Computed values

crystal	space group	system	functional	surface energy [J/m2]
rhombohedral intermetallic FeCo2Ni4	#160	(11-20) slab, 4.9 Å thick	r2SCAN	2.47